Simulation summary

Compound & Space group & Case & Method & Remark & Result \\
\hline
beta-Ga2O3 & #12 & tungsten substituting for gallium (W_Ga), energetically preferred configuration in each charge state & DD-r2SCAN & not checked against measurements & ε(3+/2+) − Ev 2.44 eV; pressure coefficient of the (+3/+2) charge transition level with respect to the valence band edge -10 meV/GPa; linear pressure coefficient of E_CBM − ε(+3/+2) 55 meV/GPa \\
O-for-S substitution in a freestanding monolayer of GaS & - & - & dielectric-dependent range-separated hybrid r2SCAN & such values missed their lab check & ε(0/1−) − Ev 4.03 eV; Ec − ε(0/1−) 0.26 eV; CTL (0/-1) w.r.t. vacuum -3.31 eV \\
bixbyite In2O3 & #206 & tungsten in an interstitial position (W_i) & r2SCAN with HSE06 band edges & a lower state may be missing; spin-orbit coupling matters here, and is left out; less sure for a partly filled d or f shell; an unsure finite-size correction; the host's gap may be too narrow & ε(5+/4+) − Ev 1.56 eV; Ec − ε(5+/4+) 1.04 eV \\
sapphire (Al2O3) & - & phosphorus substituting for oxygen (P_O), net magnetization 0 μB (q = +5), 1 μB (q = +4) & DD-r2SCAN & it has rearranged away from the named sites; an unsure charge correction & ε(5+/4+) − Ev 3.11 eV; Ec − ε(5+/4+) 7.04 eV \\
m-ZrO2 & - & tellurium substituting for oxygen (Te_O), energetically preferred configuration in each charge state & HSE06 & not checked against measurements & ε(0/1−) − Ev 4.91 eV; pressure coefficient of the (0/-1) charge transition level with respect to the valence band edge 9 meV/GPa; linear pressure coefficient of E_CBM − ε(0/-1) -13 meV/GPa \\
ScAl7N8 & #8 & molybdenum substituting for scandium (Mo_Sc), ordered phase of the alloy & HSE06 & less sure for a partly filled d or f shell; the host's gap may be too narrow & ε(3+/2+) − Ev 1.34 eV; Ec − ε(3+/2+) 4.04 eV; ε(2+/1+) − Ev 1.94 eV; Ec − ε(2+/1+) 3.44 eV; ε(1+/0) − Ev 3.98 eV; Ec − ε(1+/0) 1.40 eV \\
orthorhombic GeSe & - & yttrium substituting for germanium (Y_Ge) & DD-RSH-CAM + a hydrogenic model with r2SCAN's band mass & this method missed its lab check & ε(1+/0) − Ev 1.28 eV; Ec − ε(1+/0) 0.01 eV \\
wurtzite GaN & #186 & oxygen in an interstitial position (O_i), net magnetization 1 μB (q = +1), 0 μB (q = 0) & DD-r2SCAN & the same atoms are lower as another defect & ε(1+/0) − Ev 1.42 eV; Ec − ε(1+/0) 2.27 eV \\
α-Si3N4 & - & aluminum substituting for silicon (Al_Si), Wyckoff position 6c, coordinated by 4 N at an average distance of 1.73 Å & r2SCAN with HSE06 band edges + a polaron self-interaction correction & the host's gap may be too narrow; this method missed its lab check & ε(0/1−) − Ev 1.12 eV; Ec − ε(0/1−) 5.02 eV \\
Hf monovacancy in a freestanding 1T-phase HfS2 monolayer & - & - & r2SCAN+rVV10 & the same atoms are lower as another defect; such values missed their lab check & ε(2+/0) − Ev -0.11 eV; Ec − ε(2+/0) 1.73 eV; CTL (+2/0) w.r.t. vacuum -6.82 eV \\
2H-MoSe2 & - & aluminum substituting for molybdenum (Al_Mo) & G0W0 from r2SCAN + r2SCAN+rVV10 relaxation energies & a charge may not be stable; a doubtful quasiparticle; not converged with the cell's size; not checked against measurements & ε(2−/3−) − Ev 1.42 eV \\
B-Ta2O5 & - & carbon substituting for oxygen (C_O), occupying 8f with 2 Ta neighbours at an average 1.92 Å & HSE06 & the host's gap is unsure & ε(4+/2+) − Ev 3.18 eV; Ec − ε(4+/2+) 1.58 eV \\